When the mean line of the regular S atoms inside the monolayer WS2 in a stack of amorphous HfO2 on monolayer WS2 is calculated with PBEsol on HSE06+D3(BJ) geometries (remark: one small model of the interface), the std. dev. over atoms of the initial-state S 2p BE shift is 0.07 eV.